DFT results

Q: What does r2SCAN give for cubic Na6O(PO4)Br in F-43m, cubic?
A: The electric field gradient V_zz at Na is 2.53 ×10²¹ V/m², the Na-site field-gradient asymmetry parameter is 0.18, the magnitude of the Na quadrupole coupling constant is 6.37 MHz, the highest ν_NQR(Na) is 3.20 MHz, the electric field gradient V_zz at P is 0.00 ×10²¹ V/m² and the electric field gradient V_zz at Br is 0.00 ×10²¹ V/m².

Q: What does r2SCAN give for BaSrMg2In2 in P-3m1?
A: The electric field gradient V_zz at In is 13.7 ×10²¹ V/m², the In-site field-gradient asymmetry parameter is 0.00, the magnitude of the In quadrupole coupling constant is 255 MHz and the highest ν_NQR(In) is 42.5 MHz.

Q: What does r2SCAN give for hexagonal Mg2Ni3In in P63/mmc, hexagonal?
A: The electric field gradient V_zz at Mg is -0.57 ×10²¹ V/m², the Mg-site field-gradient asymmetry parameter is 0.00, the magnitude of the Mg quadrupole coupling constant is 2.76 MHz, the highest ν_NQR(Mg) is 0.829 MHz, the electric field gradient V_zz at Ni is -3.15 ×10²¹ V/m² and the Ni-site field-gradient asymmetry parameter is 0.20.

Task: estimate the r2SCAN result for tetragonal Ba3Sc2O5S in P4/mmm, tetragonal.
Answer: electric field gradient V_zz at Sc 6.50 ×10²¹ V/m², Sc-site field-gradient asymmetry parameter 0.00, magnitude of the Sc quadrupole coupling constant 34.6 MHz, highest ν_NQR(Sc) 7.41 MHz, electric field gradient V_zz at S 3.51 ×10²¹ V/m² and S-site field-gradient asymmetry parameter 0.00

Q: What does r2SCAN give for hexagonal YRhCu in P-6m2, hexagonal?
A: The electric field gradient V_zz at Y is -3.76 ×10²¹ V/m², the Y-site field-gradient asymmetry parameter is 0.00, the electric field gradient V_zz at Rh is 1.89 ×10²¹ V/m², the Rh-site field-gradient asymmetry parameter is 0.00, the electric field gradient V_zz at Cu is 4.61 ×10²¹ V/m² and the Cu-site field-gradient asymmetry parameter is 0.00.

Task: estimate the r2SCAN+rVV10 result for monoclinic Ac4NiRhBr2 in P2/m, monoclinic.
Answer: electric field gradient V_zz at Ni -1.65 ×10²¹ V/m², Ni-site field-gradient asymmetry parameter 0.33, magnitude of the Ni quadrupole coupling constant 6.47 MHz, highest ν_NQR(Ni) 3.29 MHz, electric field gradient V_zz at Rh -4.36 ×10²¹ V/m² and Rh-site field-gradient asymmetry parameter 0.09

Q: What does r2SCAN give for monoclinic Pt8Cu2Sb in C2/m, monoclinic?
A: The electric field gradient V_zz at Cu is -0.94 ×10²¹ V/m², the Cu-site field-gradient asymmetry parameter is 0.97, the magnitude of the Cu quadrupole coupling constant is 5.02 MHz, the highest ν_NQR(Cu) is 2.87 MHz, the electric field gradient V_zz at Sb is -7.42 ×10²¹ V/m² and the Sb-site field-gradient asymmetry parameter is 0.51.

Q: What does r2SCAN give for Mn2Pt5Ga in Pbam?
A: The electric field gradient V_zz at Mn is 1.21 ×10²¹ V/m², the Mn-site field-gradient asymmetry parameter is 0.70, the magnitude of the Mn quadrupole coupling constant is 9.64 MHz, the highest ν_NQR(Mn) is 2.68 MHz, the electric field gradient V_zz at Ga is 4.74 ×10²¹ V/m² and the Ga-site field-gradient asymmetry parameter is 0.05.

Task: estimate the r2SCAN result for monoclinic Sc8MgC4 in C2/m, monoclinic.
Answer: electric field gradient V_zz at Mg 0.89 ×10²¹ V/m², Mg-site field-gradient asymmetry parameter 0.62, magnitude of the Mg quadrupole coupling constant 4.29 MHz and highest ν_NQR(Mg) 1.21 MHz

Q: What does r2SCAN give for trigonal SrTaAsO6 in P312, trigonal?
A: The electric field gradient V_zz at Sr is -4.06 ×10²¹ V/m², the Sr-site field-gradient asymmetry parameter is 0.00, the magnitude of the Sr quadrupole coupling constant is 29.9 MHz, the highest ν_NQR(Sr) is 4.99 MHz, the electric field gradient V_zz at Ta is 18.1 ×10²¹ V/m² and the Ta-site field-gradient asymmetry parameter is 0.00.

Task: estimate the r2SCAN result for monoclinic HfZrC in C2/m, monoclinic.
Answer: electric field gradient V_zz at Hf 3.21 ×10²¹ V/m², Hf-site field-gradient asymmetry parameter 0.92, magnitude of the Hf quadrupole coupling constant 262 MHz, highest ν_NQR(Hf) 50.9 MHz, electric field gradient V_zz at Zr 2.35 ×10²¹ V/m² and Zr-site field-gradient asymmetry parameter 0.59

Task: estimate the r2SCAN+rVV10 result for C3H6Cl4N3O2P3 in Cmc21.
Answer: electric field gradient V_zz at O 15.2 ×10²¹ V/m², O-site field-gradient asymmetry parameter 0.75, magnitude of the O quadrupole coupling constant 9.40 MHz and highest ν_NQR(O) 2.59 MHz